{"formula": "H-Si(100) surface (2×1, 1 H on each dimer atom)", "case": "etch step (*Si)2(*SiH)SiBr + HBr(g) → (*Si)(*SiH)SiBr2 + *SiH (HBr breaking the Si-Si back bond), 1.18 nm² slab model", "xc": "r2SCAN+rVV10", "interatomic distance between the newly bonded Si and Br atoms in the product [Å]": 2.26, "interatomic distance between the newly bonded Si and H atoms in the product [Å]": 1.50}